According to r2SCAN ΔSCF on r2SCAN+rVV10 geometries, a C atom (in C7H11NZr; bonded to H, 2 C and Zr; one of 5 alike) of the adsorbed product of the step O-H* + O-Zr(C5H5)(NMe2)2* → (O)2Zr(C5H5)(NMe2)* + HNMe2 (earlier: ZrCp(NMe2)3 binds at O-H and loses NMe2 as HNMe2) on hydroxylated monoclinic HfO2(-111), with 2.3 terminal OH and 2.3 bridging OH per nm² (coverage 0.76 per nm²) (remark: not checked against measurements; the product may have lower forms) has a core-level C 1s binding-energy shift (relative to C bonded to H, 2 C and Zr in gaseous ZrCp(NMe2)3) of -0.45 eV, an initial-state part of the C 1s shift (relative to C bonded to H, 2 C and Zr in gaseous ZrCp(NMe2)3) of 0.42 eV and a final-state (screening) part of the C 1s shift (relative to C bonded to H, 2 C and Zr in gaseous ZrCp(NMe2)3) of -0.87 eV.